{"compound": "Ta4VWMn2", "space_group": "P4/mmm", "system": "1 + 1 superlattice", "method": "optB88-vdW", "remark": "doubtful: it includes the strain energy of another functional's geometry", "formation energy from the elements [eV atom⁻¹]": -0.1}
{"compound": "Hf4Ga2BC", "space_group": "R3m", "system": "1 + 1 superlattice", "method": "DFT-LDA", "remark": "doubtful: it includes the strain energy of another functional's geometry", "formation energy from the elements [eV atom⁻¹]": -0.6}
{"compound": "MnCu5", "space_group": "Amm2", "method": "DFT (r2SCAN)", "remark": "not the ground state", "formation energy from the elements [eV atom⁻¹]": 0.0}
{"compound": "SiGeSe2S2", "space_group": "P21, #4", "system": "2/2 superlattice", "method": "rVV10", "formation energy from the elements [eV atom⁻¹]": -0.4}